Computed values

compound  system  method  result
Pbcn-phase HfO2 with Bi substituting 12.5% of the cations, compensated by O vacancies at 3.12% of O sites  no applied stress, one SQS realization with cell contents Hf28Bi4O62  r2SCAN+rVV10  mean qB(Bi) 1.97 e; mean qB(Hf) 2.73 e; mean qB(O) -1.36 e
monoclinic (P21/c) ZrO2 with Bi on 6.25% of the cation sites and compensating vacancies on 1.56% of the O sites  stress-free, one quasi-random Zr30Bi2O63 cell  r2SCAN+rVV10  mean qB(Bi) 1.99 e; mean qB(Zr) 2.68 e; mean qB(O) -1.34 e